With GLLB-SC, we obtain for thallium lead triiodide in #63 (remark: doubtful) a hole eff. mass (directional harmonic avg.) of 0.645 m_0.
With RPBE, we obtain for the (11-20) face of ordered ZnS0.6Se0.4 in #160 (5.9 Å film) (remark: doubtful: it includes the strain energy of another functional's geometry) a surface formation energy of 0.33 J/m².
With DFT-PBEsol, we obtain for Cl substituting for S (site 2 of 3) in Cd5ZnS5Se in P2 (1 in 10) a lattice parameter a of 5.810 Å, a lattice parameter b of 5.811 Å, a length of lattice vector c of 9.253 Å, a mean dopant-site bond length (CN = 4) of 2.727 Å and a per-atom volume change ΔV/V_0 of 2.449 %.
With WC, we obtain for the (110) face of B1 barium monosulfide (8.9 Å film) (remark: doubtful: it includes the strain energy of another functional's geometry) a surface formation energy of 0.68 J/m².
With PW91, we obtain for Sb substituting for Hf in a sheet of HfSe2 (1 in 12) a workfunction of 5.65 eV.
With HSE06@PBE, we obtain for HfPt2Se6 in #12 a theoretical electronic band gap of 0.55 eV.
Calculations on Sc2GeSiO7 in #8 with DFT-PBEsol yield a B_0 of 149 GPa.
With DFT-PBEsol, we obtain for K4ZnCSe in #160 (remark: doubtful) a N(E) within ~0.2 eV of E_F of 0.091 states/eV per atom.
With DFT-PBE, we obtain for ordered Hf0.5Ti0.5O2 in #13 a theoretical electronic band gap of 2.82 eV. As measured, Hf0.5Ti0.5O2 (orthorhombic, Pbcn) has an optical gap of 3.42 eV (nanostructure, nanocrystalline sputtered film, allowed indirect transition, optical transmission).
With DFT-PBE, we obtain for ordered Hf0.5Zr0.5N in #123 (remark: doubtful) a N(E) within ~0.4 eV of E_F of 0.314 states/eV per atom.
Calculations on TaMnSi in #157 with DFT-PBEsol yield a N(E) within ~0.4 eV of E_F of 0.685 states/eV per atom, a spin polarization near E_F of 17.33 % and a highest spin magnetic moment among all atomic sites of 0.663 μB.
Calculations on Ga3Te2Se in #8 with PBE+D3(BJ) yield an effective mass of electrons of 0.20 m_0.